DFT results

RhSn₂ (space group Fm-3m), (3 1 1)-oriented surface, film 11.4 angstroms in thickness / HSE12s / density of states within about 0.2 eV of the Fermi level 0.360 states/eV per atom
Ir4SbAs3S4 (space group R3) / r2SCAN meta-GGA / volume 17 Å³/atom